Calculated properties

With HSE06 hybrid DFT, we obtain for CaCu6Pd6 (space group C2/m, No. 12) a D(E) averaged from about 0.4 eV below to about 0.4 eV above EF of 0.209 states/eV per atom.

Calculations on a neutral missing Ti atom (site 1 of 6) in C3Cr2N5Ti6 (space group P1, No. 1) (32-atom supercell) with r2SCAN+rVV10 yield a D(E) averaged from about 0.4 eV below to about 0.4 eV above EF of 0.227 states/eV per atom, a degree of spin polarisation around EF of 14.86 %, a net spin magnetic moment per cell of 10.24 μB and a largest atomic spin magnetic moment of 2.335 μB.

With r2SCAN+SOC, we obtain for an Au substitutional on Zn in Al2Cu4TiZn (space group P4/mmm, No. 123) (1-in-4 replacement) a D(E) averaged from about 0.4 eV below to about 0.4 eV above EF of 0.403 states/eV per atom.

Calculations on a Ti substitutional on vanadium in FeV2W (space group Fm-3m, No. 225) (1-in-16 replacement) with rev-vdW-DF2 yield a D(E) averaged from about 0.4 eV below to about 0.4 eV above EF of 0.765 states/eV per atom.

Calculations on a Co substitutional on Ir in IrNiV6 (space group Pm-3, No. 200) (1-in-4 replacement) with r2SCAN+rVV10 yield a D(E) averaged from about 0.4 eV below to about 0.4 eV above EF of 0.993 states/eV per atom.

With HSE06 hybrid DFT, we obtain for a Zn substitutional on Mn (next to 4 Co and 4 Mn) in CoMn2Sn (space group F-43m, No. 216) (1-in-16 replacement) a D(E) averaged from about 0.4 eV below to about 0.4 eV above EF of 0.167 states/eV per atom, a degree of spin polarisation around EF of 51.28 %, a net spin magnetic moment per cell of 67.01 μB and a largest atomic spin magnetic moment of 3.928 μB.

Calculations on a neutral missing Sn atom in GaSn2Y6 (space group P-62m, No. 189) (27-atom supercell) with SOGGA11 yield a D(E) averaged from about 0.4 eV below to about 0.4 eV above EF of 1.346 states/eV per atom.

Calculations on Au2NbZn3 (space group P4/mmm, No. 123) with DFT (PBEsol) yield a D(E) averaged from about 0.4 eV below to about 0.4 eV above EF of 0.402 states/eV per atom.